DFT results

compound	symmetry	system	functional	remark	result
Th₆Ni₅Bi₈	I4̄, #82	-	DFT-r2SCAN	-	elastic shear modulus 56 GPa; Young modulus 140 GPa
ordered Ga₀.₂₅Al₀.₇₅Sb	I4̄2m, #121	temperature: 300	Boltzmann equation in r2SCAN+rVV10	-	r²SCAN+rVV10 κl,avg at T = 300 K 40.3 W/m·K; r2SCAN BTE phonon thermal conductivity κph in the direction of poorest heat conduction at 300 K 39.33 W/m·K; lattice thermal conductivity anisotropy ratio κ_max/κ_min at 300 K (BTE, r2SCAN) 1.04; average phonon linewidth-to-frequency ratio at 300 K from the Boltzmann transport equation with r2SCAN 0.35 %; off-diagonal share of the lattice thermal conductivity at 300 K from r2SCAN Boltzmann transport 0.24 %
LaPtSb	F4̄3m, #216	temperature: 900, bands: hse06, carriers: holes, doping: 19	AMSET without the carriers' screening of phonons (r2SCAN's bands fitted to HSE06's, with spin-orbit coupling)	-	AMSET-predicted Seebeck coefficient α at nh = 10¹⁹ cm⁻³ and T = 900 K 329 μV K⁻¹; p-type PF_max (AMSET, 900 K) 98.7 μW/(cm K²); AMSET best-axis power factor S²σ at optimal hole doping at 900 K 98.7 μW/(cm K²); p-type power factor anisotropy at 900 K (AMSET, best-axis peak over worst-axis value at the same doping) 1.0; peak p-type ZT at 900 K with an assumed lattice thermal conductivity 2.81
CoTiN₂	C2/m, #12	-	DFT-r2SCAN	the magnetic order is undecided	largest site-resolved magnetic moment 0.98 μB; magnetisation μ0M 0.00 T; spin polarization ratio at the Fermi energy (absolute value) 0.00 %
LiMo₃N₄	Pc, #7	-	DFT-r2SCAN	-	largest site-resolved magnetic moment 0.74 μB; magnetisation μ0M 0.00 T; energy gain of the FM state over the most stable alternative spin configuration -77 meV per magnetic atom
pyrochlore Y2Ge2O7	Fd-3m	temperature: 300	DFT-r2SCAN	-	r2SCAN-BTE phonon thermal conductivity at 300 K, maximised over all directions 7.64 W/m·K; mean κ_lat at 300 K with no phonon–isotope scattering (r2SCAN phonon BTE) 7.67 W/m·K; four-phonon scattering fraction for heat-carrying modes at 300 K from the Boltzmann transport equation with r2SCAN 6.8 %; mean free path above which phonons carry half of the heat at 300 K (Boltzmann transport, r²SCAN) 51.2 nm; aa component of the lattice thermal conductivity tensor at 300 K (BTE with r2SCAN force constants) 7.64 W/m·K; BTE-calculated b-direction phonon thermal conductivity κph at 300 K in r2SCAN 7.64 W/m·K
La₂AsTe	R3̄m, #166	-	r2SCAN+rVV10	-	mean atomic volume 31.6 A^3/atom
KMn₃	P6₃/mmc, #194	double counting: fixed, bands: r2scan, kelvin: 600	r2SCAN+DMFT at 600 K with a fixed double counting, paramagnetic, with an assumed rate for phonons	-	DMFT resistivity at 600 K 289 μΩ cm
Ni₅O₈	R3̄m, #166	gap: HSE06, wavelength: 329, period: 90, width: 27, height: 135	Meep, on r2SCAN+U with the gap of HSE06	-	extinction ratio of the wire-grid polariser at a wavelength of 329 nm 32.8 dB; wire-grid transmission for the passed polarisation at 329 nm 64 %
Mg2Al2O5	P-3m1	(0001) surface	DFT-r2SCAN	-	IP 5.16 eV
InSnGeAs	R3m	-	DFT-HSE06	without spin-orbit coupling	calculated bandgap 0.16 eV
BiSbS₃	R3m, #160	-	DFT-HSE06	-	calculated bandgap 1.04 eV